Simulation summary

Task: estimate the ωB97M-V//r2SCAN+rVV10 result for the reaction Ru(chd)(CO)3 → Ru(chd)(CO)2* + CO (Ru(chd)(CO)3 = tricarbonyl(1,3-cyclohexadiene)ruthenium) at a full inhibitor layer of trimethoxy(propyl)silane (bound by Si(nPr)(OMe)3 + H* → SiC5H13O2* + CH4O; 2.8 per nm²), less one molecule per cell, on a-SiO2 (4.1 OH/nm²) (1.45 nm² supercell) (remark: not checked against measurements; an unconfirmed saddle; one patch of a glass that a learned potential made; the slab has a lower form).
Answer: energy of the transition state with respect to the separated reactants 0.68 eV, activation barrier from the adsorbed state 1.44 eV and TS energy on the inhibited surface relative to that on the uninhibited surface, each at its best site 0.08 eV

Task: estimate the rev-vdW-DF2//r2SCAN+rVV10 result for the reaction Ru(tmm)(CO)3 → C7H5O3Ru* + H* (by C-H scission; Ru(tmm)(CO)3 = tricarbonyl(trimethylenemethane)ruthenium) at a full inhibitor layer of acetic acid (bound by AcOH → C2H3O2* + ½ H2; 7.4 per nm²), less one molecule per cell, on clean (110) facet of W (1.48 nm² supercell) (remark: not checked against measurements; a lower path may exist).
Answer: energy of the transition state with respect to the separated reactants 2.99 eV, activation barrier from the adsorbed state 3.25 eV and TS energy on the inhibited surface relative to that on the uninhibited surface, each at its best site 7.99 eV

Task: estimate the r2SCAN+rVV10 result for the reaction [C5H14NSi]* + Hf(NEtMe)4 → NEtMe* + [C5H14NSi]Hf(NEtMe)3* (Hf(NEtMe)4 = tetrakis(ethylmethylamido)hafnium) at a full inhibitor layer of (dimethylamino)trimethylsilane (bound by SiMe3(NMe2) → SiC5H14N* + ½ H2; 1.9 per nm²) on clean (0001) facet of Ru (1.57 nm² supercell) (remark: not checked against measurements; from a constrained structure, not a true saddle).
Answer: energy of the transition state with respect to the separated reactants 2.07 eV and activation barrier from the adsorbed state 2.78 eV

Q: What does ωB97M-V//r2SCAN+rVV10 give for the reaction N-H* + Hf(NMe2)4 → N-Hf(NMe2)3* + HNMe2 (Hf(NMe2)4 = tetrakis(dimethylamido)hafnium) at a full inhibitor layer of dichlorodimethylsilane (bound by SiMe2Cl2 + H* → SiC2H6Cl* + HCl; 2.6 per nm²), less one molecule per cell, on amorphous Si3N4 film surface with NH2 and NH site densities of 4.3 and 4.3 nm⁻², respectively (1.16 nm² supercell) (remark: not checked against measurements; its edge-sharing tetrahedra may be unusually reactive; one patch of a glass that a learned potential made; the slab has a lower form)?
A: The energy of the transition state with respect to the separated reactants is -0.07 eV, the activation barrier from the adsorbed state is 0.95 eV, the TS energy on the inhibited surface relative to that on the uninhibited surface, each at its best site is 0.92 eV, the E(adsorbed products) − E(separated reactants) is -1.30 eV and the reaction energy from the separated reactants to the separated products is -0.83 eV.